Simulation summary

crystal  space group  system  functional  remark  result
h-BN  P63/mmc  C on B's site next to a vacancy of B, at the measured lattice, charge -1, Cs symmetry  RPBE  -  bond length C-N (the shortest at the defect) 1.279 Å
gaseous Te(NH2)(NHtBu)  -  name: amido(tert-butylamido)tellurium  binary-encounter-Bethe (BEB) theory on G0W0 levels//ωB97X-D3(BJ)  not checked against measurements  total electron-impact ionization cross section at 50 eV 21.9 Å²; total electron-impact ionization cross section at 70 eV 22.7 Å²; total electron-impact ionization cross section at 100 eV 21.7 Å²; total electron-impact ionization cross section at 200 eV 16.8 Å²; total electron-impact ionization cross section at 500 eV 9.69 Å²; total electron-impact ionization cross section at 1000 eV 5.83 Å²
amorphous oxide with a metal composition of In:Ga:Zn = 3:2:1  -  Ga atom (bonded to 4 O; 3.53 Å from the defect) at an O vacancy (charge +2; the missing O was bonded to 1 In, 2 Ga and 1 Zn; nearest metals In at 2.3 Å, Ga at 2.3 Å, Ga at 2.4 Å, Zn at 2.9 Å and Ga at 3.0 Å)  r2SCAN  such values missed their lab check; a learned potential made the glass  quadrupole coupling C_Q of ⁷¹Ga 11.7 MHz; field-gradient asymmetry η 0.89
gaseous InMe2Cl  -  name: chlorodimethylindium  binary-encounter-Bethe (BEB) theory on G0W0 levels//ωB97X-D3(BJ)  not checked against measurements  electron energy at the peak of the ionization cross section 71 eV
wurtzite GaN  P63mc  Mn on Ga's site next to a vacancy of N, charge -1, spin 2, about C1 symmetry, nucleus: Ga with 3 N at 1.97 to 2.02 Å, 2.76 Å from the atom with the most spin  r2SCAN on HSE06 geometries  may be spin-contaminated  quadrupole coupling eQVzz/h of ⁶⁹Ga 13.5 MHz; net spin on the atom (in its Voronoi cell) -0.183 electrons
α-cristobalite SiO2(101) with 4.9 single silanols per nm²  -  reaction O-WCl5* + H → O-WCl4* + HCl (ligand's removal by a hydrogen atom; following O-H* + WCl6 → O-WCl5* + HCl; the grafted W is bonded to one O of the surface), 1.63 nm² cell  rev-vdW-DF2//r2SCAN+rVV10  not checked against measurements  reaction energy (from the separated reactants to the separated products) -1.86 eV
clean amorphous Al$_{2}$O$_{3}$ surface  -  one impact of a neutral 50 eV Ar atom, θ = 0°, aim point 0.1 Å from the topmost Al, impact parameter 0.10 Å to an Al 0.5 Å below the top and 1.69 Å to an O at the top, T = 0 K  r2SCAN molecular dynamics  one trajectory, not a mean; a learned potential made the glass  greatest depth of the Ar (below the host's highest atom, negative above it) -0.39 Å; closest approach of the projectile to any Al atom 1.33 Å; closest approach of the projectile to any O atom 1.95 Å; greatest recoil energy of any of the slab's Al atoms 35.86 eV; greatest recoil energy of any of the slab's O atoms 14.77 eV
InGaZnO$_{4}$  P2/m, no. 10  complex of W at the In position and Sn at the Ga position, cations ordered, In site, first shell of 6 O with mean distance 2.19 Å, m$_{tot}$ = 1 μB at q = +3 and 2 μB at q = +2  r2SCAN  the same atoms are lower as another defect; the pair isn't bound at some charges; from an extrapolated curve; such barriers missed their lab check, and real ones can be far lower  classical capture barrier from the configuration-coordinate curves (electron capture at charge +3) 0.06 eV; Marcus capture barrier (electron capture at charge +3) 0.07 eV; Marcus capture barrier (hole capture at charge +2) 0.16 eV
β-Si$_{3}$N$_{4}$(0001) with NH$_{2}$ at 6.0 × 10¹⁴ cm⁻² and NH at 6.0 × 10¹⁴ cm⁻²  -  reaction Ta-N-H* + TaCl5 → Ta-N-TaCl4* + HCl (next cycle's ligand exchange; following N-H* + TaCl5 → N-TaCl4* + HCl and then N-TaCl4* + NH3 → N-TaCl3(NH2)* + HCl and then N-TaCl3(NH2)* + NH3 → N-TaCl2(NH2)2* + HCl and then N-TaCl2(NH2)2* + NH3 → N-TaCl(NH2)3* + HCl and then N-TaCl(NH2)3* + NH3 → N-Ta(NH2)4* + HCl; the grafted Ta is bonded to one NH of the surface), lateral cell size 1.50 nm²  rev-vdW-DF2//r2SCAN+rVV10  not checked against measurements  adsorption energy before reaction (negative if bound) -1.88 eV; reaction energy (from the separated reactants to the separated products) -0.84 eV; reaction energy (from the separated reactants to the separated products, at the best site found) -0.96 eV; reaction energy (from the separated reactants to the adsorbed products, before desorption) -1.28 eV; desorption energy of the gaseous product 0.44 eV
monoclinic ZrO2  P21/c  C on O's site, on the O site with 3 Zr neighbours at a mean 2.09 Å, net spin 2 μB at charge +2 and 1 μB at charge +1, in a metastable form at charge +1  HISS  one charge is never the lowest (negative U); the spin is unsure; such barriers missed their lab check, and real ones can be far lower  Marcus capture barrier (electron capture at charge +2) 0.40 eV
Al2O3 on Al0.25Ga0.75N(0001)  -  Ga atom (bonded to 1 O at 1.84 Å and 3 N at 1.94 Å; bonded to the added O; 1.1 Å into the Al0.25Ga0.75N from the interface at the Ga face (0001) of Al0.25Ga0.75N) at a Ga dangling bond (backed by three N) with added OH (charge 0; 0.3 Å into the amorphous Al2O3 from the interface at the Ga face (0001) of Al0.25Ga0.75N) in a stack  r2SCAN ΔSCF on HSE06 geometries  atoms' shifts narrowly missed their lab check; one small model of the interface; the glass has partly ordered  core-level Ga 2p binding-energy shift (relative to the same atom without the defect) 0.40 eV
reaction Rh(C2H4)2(acac)* → Rh(C2H4)2* + acac* on Rh(211) precovered with 5.6 Al per nm²  -  1.78 nm² cell, acac: acetylacetonate  r2SCAN+rVV10//rev-vdW-DF2  the same calculation in rev-vdW-DF2 missed its lab check on clean surfaces' barriers; the slab's lower magnetic state isn't used  energy of the transition state relative to the gas-phase reactant -2.93 eV
MoF$_{5}$ adsorbed on the Mo(110) surface precovered with 14.3 × 10^14 Zn atoms/cm²  -  lateral cell area: 1.12 nm²  RPBE//rev-vdW-DF2  the same calculation in rev-vdW-DF2 missed its lab check on clean surfaces; an adsorbed state may be short-lived; it may split as it lands  change in adsorption energy from the clean surface (positive if weaker) 2.64 eV
the reaction Al(CH3)2Cl* + CuCl* → Al(CH3)2Cl2* + Cu* on Al/Cu-terminated η2-CuAl(001) (axes b < c < a)  -  -  harmonic transition-state theory on optB88-vdW//rev-vdW-DF2  the same calculation in rev-vdW-DF2 missed its lab check on barriers  log10 of the forward rate constant in s⁻¹ (200 °C, per site at unit coverages) 3.0; log10 of the forward rate constant in s⁻¹ (300 °C, per site at unit coverages) 4.6; log10 of the forward rate constant in s⁻¹ (400 °C, per site at unit coverages) 5.7; log10 of the backward rate constant in s⁻¹ (300 °C, per site at unit coverages) 6.2
a-Ga$_{2}$O$_{3}$  -  O atom (bonded to 3 Ga; 2.64 Å from the defect) at an O vacancy with one H 3.0 Å away (charge -1; as H on metal; the missing O was bonded to 3 Ga; the metals nearest to the vacant site are Ga at 1.5 Å, Ga at 1.8 Å, Ga at 2.3 Å, Ga at 3.2 Å and Ga at 3.5 Å)  LAK on r2SCAN geometries  such values missed their lab check; a learned potential made the glass; metals trap two of the electrons  quadrupole coupling C_Q of ¹⁷O 4.93 MHz
amorphous ternary oxide containing indium and zinc in a mole ratio of 1 to 1  -  In atom (bonded to 6 O; 3.68 Å from the defect) at an O vacancy holding two H (charge 0; as two H on metals; the missing O was bonded to 2 In and 2 Zn; nearest metals Zn at 2.0 Å, In at 2.1 Å, Zn at 2.5 Å, In at 2.7 Å and In at 3.4 Å)  r2SCAN  not checked against measurements; a learned potential made the glass; the structure isn't a minimum in HSE06; with the core hole its sign may differ  initial-state In 1s binding-energy shift (relative to its element's mean in the defect-free film) -0.10 eV; initial-state In 1s binding-energy shift (relative to the same atom without the defect) -0.07 eV
amorphous ternary oxide containing indium and zinc in a mole ratio of 2 to 1  -  Zn atom (bonded to 4 O; 2.08 Å from the defect) at an O vacancy (charge 0; the missing O was bonded to 2 In and 1 Zn; nearest metals In at 1.5 Å, In at 1.9 Å, Zn at 2.1 Å, Zn at 3.6 Å and In at 3.6 Å)  r2SCAN  not checked against measurements; a learned potential made the glass; includes a lasting rearrangement of the glass; with the core hole its sign may differ  initial-state Zn 1s binding-energy shift (relative to its element's mean in the defect-free film) -0.04 eV; initial-state Zn 1s binding-energy shift (relative to the same atom without the defect) -0.10 eV
reaction AlH(CH$_{3}$)$_{2}$* → Al(CH$_{3}$)$_{2}$* + H* on Al-terminated Al$_{3}$Ti(110) precovered with 3.6 N(CH$_{3}$)$_{2}$ per nm²  -  lateral cell area: 1.4 nm²  r2SCAN+rVV10//rev-vdW-DF2  the same calculation in rev-vdW-DF2 missed its lab check on clean surfaces' barriers; the layer rearranges into a higher form than its reference, and a lower one may exist; an adsorbed state may be short-lived; it may split as it lands; only an estimate, as no saddle converged; the top lies below the separated reactants or products  activation barrier from the adsorbed reactant -0.02 eV
TaN  P-6m2  Ar migration by the interstitial mechanism, at rest Ar takes a site of N and pushes that atom out, at the highest saddle for diffusion along [001], Ar next to 3 N and 6 Ta  r2SCAN  rough, from a coarse k-mesh  relaxation volume 19.2 Å³
amorphous In-Ga-Zn oxide (In:Ga:Zn = 1:3:6)  -  O atom (bonded to 1 In and 4 Zn; 3.10 Å from the defect) at interstitial H (charge +1; as a hydroxyl; nearest metals Zn at 2.4 Å, Zn at 2.4 Å, Zn at 2.5 Å, In at 2.8 Å and Ga at 2.8 Å)  r2SCAN  not checked against measurements; a learned potential made the glass; includes a lasting rearrangement of the glass; without the cell's charged background, about 0.2 eV higher per unit of positive charge; with the core hole its sign may differ  initial-state O 1s binding-energy shift (relative to its element's mean in the defect-free film) 0.41 eV; initial-state O 1s binding-energy shift (relative to the same atom without the defect) 0.01 eV
bare Ta(110) slab  -  Ta atom (in Cl3Ta; bonded to 3 Cl, and to 4 Ta of the surface) of reacted TaCl5 (split into Cl3Ta (on Ta) and 2 × Cl (on Ta)), surface concentration Γ = 0.81 nm⁻²  r2SCAN ΔSCF on r2SCAN+rVV10 geometries  its lab check passed, but had no case like this; other products may be lower; less sure for a transition metal in a compound  core-level Ta 4f7/2 binding energy (from the Fermi level, calibrated to one measured line) 22.89 eV; core-level Ta 4f7/2 binding-energy shift (relative to the substrate's own line) 1.32 eV; initial-state part of the Ta 4f7/2 shift (relative to the substrate's own line) 1.57 eV; final-state (screening) part of the Ta 4f7/2 shift (relative to the substrate's own line) -0.25 eV
SiH2Cl2 adsorbed on Co/Si-terminated CoSi(100) precovered with 4.3 PF3 per nm²  -  1.17 nm² cell  rev-vdW-DF2  -  net Bader charge on the adsorbate -0.02 e; work function change on adsorption 0.16 eV; highest harmonic wavenumber of the adsorbate 2181 cm-1
amorphous ternary oxide containing indium and zinc in a mole ratio of 1 to 3  -  H atom (of a hydroxyl; nearest O at 0.982 and 1.98 Å; its O has Zn at 2.07 Å (which has 5 O), Zn at 2.17 Å (4 O), In at 2.21 Å (5 O)) at interstitial H (charge -1; as a hydroxyl; nearest metals In at 2.4 Å, In at 2.5 Å, Zn at 2.6 Å, Zn at 2.8 Å and In at 3.0 Å)  r2SCAN  such values missed their lab check, which had only other elements; a learned potential made the glass; it may ionize in a larger cell; metals trap two of the electrons, and in HSE06 such forms are almost never as stable as charge +1  quadrupole coupling C_Q of ²H 0.245 MHz; field-gradient asymmetry η 0.11
near-interface V_As in a pseudomorphic Al$_{0.25}$Ga$_{0.75}$As/GaAs(001) heterostructure  -  7.8 Å deep in Al$_{0.25}$Ga$_{0.75}$As from interface 2, site coordinated by 1 Al and 3 Ga  HSE06  one site in one model; a metastable level; not converged with the cell's size; this method missed its lab check  transition level above valence band of GaAs (-1/-2) 1.15 eV; transition level below conduction band of GaAs (-1/-2) 0.10 eV; transition level above valence band of Al0.25Ga0.75As (-1/-2) 1.29 eV; transition level below conduction band of Al0.25Ga0.75As (-1/-2) 0.28 eV; transition level above valence band of GaAs (-2/-3) 1.08 eV; transition level below conduction band of GaAs (-2/-3) 0.17 eV
the aqueous cleavage of the Zn-O bond of Zn(OH)(H2O)2-OZn(OH)(H2O)2 (a cluster model of an oxide of In, Ga, Zn or Sn, such as IGZO or ITO) by acid hydrolysis with H3O⁺  -  3 further explicit waters, etchant at 1 mol/L, hydrolysis  ωB97M-V/SMD//B3LYP-D4  this method missed its lab check; includes the metal's uptake of water; the metal may hold too few waters; forms with a further bridge, which can be much lower, were left out  Gibbs energy of the reactant complex relative to the separated reactants (25 °C) -59.9 kJ/mol; Gibbs energy of the transition state relative to the separated reactants (Zn-O breaks, 25 °C) -24.4 kJ/mol
Os  P6$_{3}$/mmc, no. 194  substitutional Be solute on the Os site at the (0001) deformation fault (I2)  r2SCAN  this method missed its lab check; the reference site may not be converged  change in the fault energy per 1% of sites (estimated for a dilute random solution) -19.5 mJ/m²
breakup of surface-bound SiClI$_{2}$ into surface-bound SiI$_{2}$ and Cl fragments on (021)-oriented, Si-terminated C49 TiSi$_{2}$ (crystal axes chosen so that a < c < b)  -  -  harmonic transition-state theory on optB88-vdW//rev-vdW-DF2  the same calculation in rev-vdW-DF2 missed its lab check on barriers; an adsorbate has partly split; the surface itself rearranges  log10 of the backward rate constant in s⁻¹ (300 °C, per site at unit coverages) 4.5
(110)-stacked superlattice of MgO and ZnO, both in the sodium chloride structure  -  3 and 1 cation planes in turn, stress-free, space group Pmmm  HSE06 on r2SCAN+rVV10 geometries  not checked against measurements  calculated band gap 4.97 eV
entrance complex for the Ga(C$_{2}$H$_{4}$)(C$_{2}$H$_{5}$)$_{2}$ + HCl abstraction channel of the gas-phase Cl + Ga(C$_{2}$H$_{5}$)$_{3}$ reaction  -  multiplicity: doublet  ωB97X-D3(BJ)  -  entropy at 298 K and 1 bar relative to the separated reactants -109.8 J/(mol K); Ga-Cl distance (additional bond between the two reactants) 2.20 Å; Ga-Cl Mayer bond order (additional bond between the two reactants) 0.98; total Hirshfeld charge on the first reactant's atoms 0.29 e; net spin population on the first reactant's atoms 0.97
reaction Ni(CH$_{2}$CHCH$_{2}$)$_{2}$* → Ni(CH$_{2}$CHCH$_{2}$)(CH$_{2}$CCH$_{2}$)* + H* on Ni-terminated δ-Ni$_{2}$Si(100) (axes b < a < c) precovered with 13.4 Si per nm²  -  lateral cell area: 1.05 nm²  rev-vdW-DF2  this method missed its lab check on clean surfaces' barriers; the barrier may be far too high, as the path may not begin at the reactant's lowest pose; the surface itself rearranges; DFT didn't follow the whole path  energy of the transition state relative to the gas-phase reactant -1.31 eV
RuF5 + HN(CH3)2 → Ru(N(CH3)2)F4 + HF (protonolysis, gas phase)  -  -  r2SCAN-D4//ωB97X-D3(BJ)  the same calculation in ωB97M-V missed its lab check on activation energies  activation enthalpy at 298 K (from separated reactants, quartet path) -115.2 kJ/mol
non-polar orthorhombic (Pbcn) HfO2 with Sr on 6.25% of the cation sites and compensating vacancies on 3.12% of the O sites, with the dopants filling adjacent cation planes in turn, normal to the polar phase's c axis  -  σ = 0, Hf$_{30}$Sr$_{2}$O$_{62}$ supercell  HSE06 on r2SCAN+rVV10 geometries  not checked against measurements  calculated band gap (counting any defect levels) 5.24 eV